Calculated properties

1. Sr6MgHf(BO3)6 [R-3], interstitial O: DFT-r2SCAN binding energy (BE) of one additional O atom -1.15 eV, ΔV on adding one O atom 13.6 Å3, total magnetic moment of the cell with one extra O atom relative to the pristine cell 0.00 Bohr magnetons
2. HfGe [Pnma], O<sub>i</sub> center: DFT-r2SCAN binding energy (BE) of one additional O atom 2.02 eV, ΔV on adding one O atom 9.5 Å3, total magnetic moment of the cell with one extra O atom relative to the pristine cell 0.00 Bohr magnetons
3. Y<sub>4</sub>C<sub>7</sub> [P2<sub>1</sub>/c], O<sub>i</sub> center: DFT-r2SCAN binding energy (BE) of one additional O atom 2.86 eV, ΔV on adding one O atom 7.8 Å3, total magnetic moment of the cell with one extra O atom relative to the pristine cell 0.00 Bohr magnetons
4. Ba<sub>6</sub>SrHf(BO<sub>3</sub>)<sub>6</sub> [R-3], O<sub>i</sub> center: DFT-r2SCAN binding energy (BE) of one additional O atom -0.99 eV, ΔV on adding one O atom 13.8 Å3, total magnetic moment of the cell with one extra O atom relative to the pristine cell 0.00 Bohr magnetons